Calculated properties

## FSG (SiOF) with 7 at.% F (modeled as Si36F8O68), reaction Si-O + H2 → Si-H + H-O of one molecule with one Si-O bond, one representative site, d(Si–O) = 1.62 Å, ∠Si–O–Si = 128°, attacked Si bound to 4 O, leaving O to 2 Si
r2SCAN on r2SCAN+rVV10 geometries results
remark: not checked against measurements; the glass is a bond-switching model
energy of the pre-reaction complex relative to the gas-phase molecule and the bare glass: -0.05 eV

## OSG network (SiCOH) of composition Si32C16O48H32 whose bridging units are 25% CH2, reaction Si-C + HCl → Si-Cl + H-C of one molecule with one Si-C bond, for one 1.87 Å Si–C bond selected for low transition-state energy, attacked Si coordinated by 2 O and 2 C, leaving C by 2 H and 2 Si, at 108°, 108° and 120° to the breaking bond
r2SCAN+rVV10 results
remark: not checked against measurements; the glass is a bond-switching model
energy of the pre-reaction complex relative to the gas-phase molecule and the bare glass: -0.32 eV

## a-SiC:H with 42 at.% H (modeled as Si40C44H60), reaction Si-CH3 + H2O → Si-OH + CH4 of one molecule with one Si-CH3 bond, attack at Si in 4-fold C coordination, breaking a typical 1.88 Å bond to C, which has 3 H and 1 Si nearest neighbors and bond angles of 106°, 108° and 120° with that bond
PBE0-D3(BJ) on r2SCAN+rVV10 geometries results
remark: not checked against measurements; the glass is a bond-switching model
energy of the pre-reaction complex relative to the gas-phase molecule and the bare glass: -0.21 eV

## amorphous phosphosilicate with a 1:8 phosphorus-to-silicon atom ratio (represented by Si32P4O74), reaction Si-O + H2 → Si-H + H-O of one molecule with one Si-O bond, one representative site, d(Si–O) = 1.62 Å, ∠Si–O–Si = 137°, attacked Si bound to 4 O, leaving O to 2 Si
PBE0-D3(BJ) on r2SCAN+rVV10 geometries results
remark: not checked against measurements; the glass is a bond-switching model
energy of the pre-reaction complex relative to the gas-phase molecule and the bare glass: 0.03 eV

## silicon oxycarbide (amorphous, 9 at% C, 0 at% H, model formula Si42C10O64), reaction Si-C + HF → Si-F + H-C of one molecule with one Si-C bond, at one 1.98 Å bond picked for a low product, with the attacked Si bonded to 3 O and 1 C, and the leaving C to 4 Si at angles of 108°, 108° and 120° to the bond
r2SCAN+rVV10 results
remark: not checked against measurements; the glass is a bond-switching model
energy of the pre-reaction complex relative to the gas-phase molecule and the bare glass: -0.61 eV

## Si44N62H26 model of a-SiN:H with 20% hydrogen content, reaction Si-N + H2O → Si-OH + H-N of one molecule with one Si-N bond, at one 1.79 Å bond picked for a low transition state and for a low product, with the attacked Si bonded to 1 H and 3 N, and the leaving N to 1 H and 2 Si at angles of 109° and 136° to the bond
PBE0-D3(BJ) on r2SCAN+rVV10 geometries results
remark: not checked against measurements; the glass is a bond-switching model; includes a lasting rearrangement of the glass
energy of the pre-reaction complex relative to the gas-phase molecule and the bare glass: -0.69 eV

## BPSG with an atomic ratio B:P:Si = 3:2:14 (modeled as Si28B6P4O75), reaction B-O + HF → B-F + H-O of one molecule with one B-O bond, one representative bond, r = 1.35 Å, attacked atom B (neighbors O ×3), leaving atom O (neighbors B ×1, Si ×1, bond angle 142°)
r2SCAN on r2SCAN+rVV10 geometries results
remark: not checked against measurements; the glass is a bond-switching model
energy of the pre-reaction complex relative to the gas-phase molecule and the bare glass: -0.33 eV

## organosilicate glass (SiCOH) with CH3/Si = 1 (Si22C22O33H66 model), reaction Si-O + NH3 → Si-NH2 + H-O of one molecule with one Si-O bond, a single typical 1.63 Å bond between the attacked Si (bound to 3 O, 1 C) and the leaving O (bound to 2 Si, bond angle 133°)
PBE0-D3(BJ) on r2SCAN+rVV10 geometries results
remark: not checked against measurements; the glass is a bond-switching model
energy of the pre-reaction complex relative to the gas-phase molecule and the bare glass: -0.11 eV

## hydrogenated amorphous silicon, with 10% H (modelled as H12Si108), reaction Si-Si + HF → Si-F + H-Si of one molecule with one Si-Si bond, at one 2.49 Å bond picked for a low transition state, with the attacked Si bonded to 4 Si, and the leaving Si to 4 Si at angles of 82°, 111° and 132° to the bond
r2SCAN+rVV10 results
remark: not checked against measurements; a learned potential made the glass; some cells of the glass have a lower form
energy of the pre-reaction complex relative to the gas-phase molecule and the bare glass: -0.22 eV

## amorphous MgAl2O4, reaction Al-O + H2O → Al-OH + H-O of one molecule with one Al-O bond, at one 1.78 Å bond picked as typical, with the attacked Al bonded to 4 O, and the leaving O to 3 Al at angles of 112° and 117° to the bond
r2SCAN on r2SCAN+rVV10 geometries results
remark: not checked against measurements; a learned potential made the glass; other bonds change too; the search is unsure in glasses with a metal
energy of the pre-reaction complex relative to the gas-phase molecule and the bare glass: 0.33 eV

## organosilicate glass (SiCOH) with two methyl groups to three Si (modelled as Si27C18O45H54), reaction Si-CH3 + H2S → Si-SH + CH4 of one molecule with one Si-CH3 bond, at one 1.85 Å bond picked as typical, with the attacked Si bonded to 3 O and 1 C, and the leaving C to 3 H and 1 Si at angles of 108°, 112° and 113° to the bond
r2SCAN on r2SCAN+rVV10 geometries results
remark: not checked against measurements; the glass is a bond-switching model
energy of the pre-reaction complex relative to the gas-phase molecule and the bare glass: -0.04 eV

## amorphous-phase SiO2, reaction Si-O + HBr → Si-Br + H-O of one molecule with one Si-O bond, one representative site, d(Si–O) = 1.6 Å, ∠Si–O–Si = 165°, attacked Si bound to 4 O, leaving O to 2 Si
rev-vdW-DF2 on r2SCAN+rVV10 geometries results
remark: not checked against measurements; a learned potential made the glass
energy of the pre-reaction complex relative to the gas-phase molecule and the bare glass: -0.40 eV